DFT results

Within DFT (r2SCAN), Zn₂La₂BN₃ (Cmcm) is found to have an E_form of -1.05 eV per atom.

MnPr₂TlTe₅ (C2/m) was studied in DFT (r2SCAN), where its E_form equals -1.10 eV per atom.

Within DFT (r2SCAN), Mg₁₄AlCr₃O₄₈C₁₄ (R3) is found to have a K_0 of 120 GPa.

GeIr₂O₇ (P2₁/c) was studied in r2SCAN+rVV10, where its mass density equals 8.99 g cm⁻³, its energy relative to competing phases equals 73 meV atom⁻¹, its E_coh equals 5.02 eV per atom and its density of states at the Fermi level equals 0.22 per eV per atom.

Mn₂LiGe (Fm3̄m) was studied in DFT (r2SCAN), where its net magnetization equals 0.00 μB per atom.

Within r2SCAN+rVV10, BeZn₂Te₃ (P3₁) is found to have a net magnetization of 0.00 μB per atom.

NbAlO₃ (P2/c) was studied in DFT (r2SCAN), where its mass density equals 5.57 g cm⁻³, its energy relative to competing phases equals 80 meV atom⁻¹, its E_coh equals 6.58 eV per atom and its density of states at the Fermi level equals 0.09 per eV per atom.

the (112̄0) AlCo₅Si₂ surface (R3̄m) was studied in DFT (r2SCAN), where its surface energy per unit area equals 2.02 J m⁻².

In₄FeSi₅ (Pmm2) was studied in DFT (r2SCAN), where its mass density equals 5.34 g cm⁻³, its E_coh equals 3.77 eV per atom and its density of states at the Fermi level equals 0.29 per eV per atom.

Within r2SCAN+U, manganous oxide (Pbca) is found to have a K_0 of 106 GPa. Experiment gives MnO (rock salt, Fm-3m) a bulk modulus of 149.22 GPa (280 K, isothermal, pulse ultrasonics).

Al₅O₃F₉ (R3̄c) was studied in DFT (r2SCAN), where its net magnetization equals 0.00 μB per atom.

Zn₄CuY (P6̄m2) was studied in DFT (r2SCAN), where its shear elastic modulus equals 55 GPa and its E-modulus equals 139 GPa.

Within r2SCAN+rVV10, Sc₃Se₅ (C2) is found to have a calculated E_gap of 0.55 eV.

Within DFT (r2SCAN), InFeO₃ (Pna2₁) is found to have a K_0 of 133 GPa.

NiPd2Cd (P4/mmm) (double counting: fixed, bands: r2scan, kelvin: 600) was studied in r2SCAN+DMFT at 600 K with a fixed double counting, paramagnetic, where its E_g (DMFT, paramagnetic) equals 0.0 eV, its largest dynamically screened local magnetic moment along a single axis in the paramagnetic phase (DMFT) equals 0.61 μ_B and its maximum root-mean-square z component of the instantaneous local moment in DMFT equals 1.00 μ_B.

Pr₂PdGeRu₂O₁₂ (P312) was studied in r2SCAN+rVV10, where its volume per atom equals 12.9 Å³ per atom.

Li3Mn4CuP4 (P4/nmm) was studied in hybrid DFT (HSE06), where its calculated smallest direct gap equals 1.23 eV.

ZrZnN₂ (P6₃mc) was studied in hybrid DFT (HSE06), where its calculated smallest direct gap equals 3.71 eV and its calculated band gap in the presence of spin-orbit coupling equals 2.97 eV.

Within rev-vdW-DF2, Cu₅La₁₂Si₃BSe₁₂S₁₆ (P1) is found to have a calculated E_gap of 1.59 eV.

Co₂SbO₆ (P3̄1m) was studied in DFT (r2SCAN), where its E_form equals -1.29 eV per atom.

Sn₂AuSiAs₃ (Pc) was studied in r2SCAN+rVV10, where its net magnetization equals 0.00 μB per atom.

the (111) GaPt₂CoFe₄ surface (P4/mmm) was studied in DFT (r2SCAN), where its surface energy per unit area equals 2.08 J m⁻².

RuAl₂O₅ (C2/c) was studied in DFT (r2SCAN), where its maximum local magnetic moment equals 0.87 μ_B, its volume magnetization μ_0M equals 0.00 T and its magnitude of the spin polarization at the Fermi level equals 0.00 %.

Within DFT (r2SCAN), AgCs (Pm3̄m) is found to have a mass density of 4.59 g cm⁻³, an energy relative to competing phases of 106 meV atom⁻¹, an E_coh of 1.67 eV per atom and a density of states at the Fermi level of 0.03 per eV per atom.

Within r2SCAN+U+rVV10, MoCuO₃ (R3̄m) is found to have an energy gain ΔE of the lowest spin order identified, collinear or noncollinear, vs. the candidate's own order of 0.0 meV per magnetic atom, an energy gain of noncollinear order at fixed geometry of 0.0 meV per magnetic atom, an energy lowering from the most stable collinear to a non-collinear spin structure of 0.0 meV per magnetic atom, a stabilisation energy of non-coplanar magnetic order with respect to the lowest-energy planar or collinear order of 0.0 meV per magnetic atom, a ΔE = E(FM) − E(lowest order, noncollinear included) of 7 meV per magnetic atom and a magnetization allowing for noncollinear spins of 0.00 T.

Within DFT (r2SCAN), GaScO (P1̄) is found to have a mass density of 5.06 g cm⁻³, an energy relative to competing phases of 96 meV atom⁻¹, an E_coh of 5.51 eV per atom and a density of states at the Fermi level of 0.15 per eV per atom.

the (0001) AlCaIO₆ surface (P312) was studied in DFT (r2SCAN), where its surface energy per unit area equals 1.09 J m⁻².

Within DFT (r2SCAN), rock-salt thorium nitride is found to have a shear elastic modulus of 91 GPa and an E-modulus of 236 GPa.

Within r2SCAN+U, YCrNbO6 (P21/c) is found to have a maximum local magnetic moment of 1.63 μ_B, a volume magnetization μ_0M of 0.23 T and an energetic preference for ferromagnetism over the lowest-lying alternative ordering of 1 meV per magnetic atom.

Within r2SCANh, Li4Pb3Ni3Nb2O16 (Cm) is found to have a r2SCANh band gap of 1.85 eV and an offset of the lowest direct bandgap above the fundamental bandgap with the r2SCANh hybrid functional of 0.00 eV.

Within DFT (r2SCAN), GaInS₃ (Cc) is found to have a shear elastic modulus of 18 GPa and an E-modulus of 44 GPa.

GeMoO₅ (P1̄) was studied in r2SCAN+rVV10, where its mass density equals 5.70 g cm⁻³, its energy relative to competing phases equals 61 meV atom⁻¹ and its E_coh equals 5.42 eV per atom.